crystal	case	method	remark	result
oxygen vacancy in TiN(001)/monoclinic HfO2(010)/TiN(001) capacitor stack with 7.5 nm⁻² of additional oxygen	4.4 Å from the electrode's outer plane at interface 2, in the monoclinic HfO2, at a site bonded to 3 Hf, 9.4×10¹³ per cm²	r²SCAN	one site in one model	number of electrons donated to the metal gate by the defect, Bader partitioning 0.71; d_min(Hf–Hf) across the vacancy 3.68 Å
Y on Al's site in a stack of amorphous Al2O3 between Mo(110) electrodes with 6.2 more O per nm²	2.4 Å from the electrode's outer plane at interface 1, at a site bonded to 5 O, 8.9×10¹³ per cm²	HSE	one site in one model	number of electrons donated to the metal gate by the defect, Bader partitioning 0.08; Bader partial charge of Y 2.15 e
substitutional H at the O site in orthorhombic Hf0.5Zr0.5O2 between TiN(111) electrodes with an excess of 5.6 O per nm²	1.2 Å from the electrode's outer plane at interface 2, at a site bonded to 3 Ti + 1 Zr, 6.3×10¹³ per cm²	LAK	one site in one model	number of electrons donated to the metal gate by the defect, Bader partitioning 0.33; Bader partial charge of H -0.82 e